With PBEsol ΔSCF on r2SCAN+rVV10 geometries, we obtain for a surface Cu atom (bonded to 9 Cu, and to Sn of the adsorbate; level with the adsorbate-free surface's top heavy atom; one of 2 alike) beside reacted SnCl4 (split into Cl2Sn (on Cu) and 2 × Cl (on Cu)) on clean Cu(111) (1.14 nm⁻² coverage) (remark: its lab check passed, but had no case like this; other products may be lower) a core-level Cu 2p3/2 binding energy (from the Fermi level, calibrated to one measured line) of 932.89 eV and a core-level Cu 2p3/2 binding-energy shift (relative to the substrate's own line) of 0.08 eV.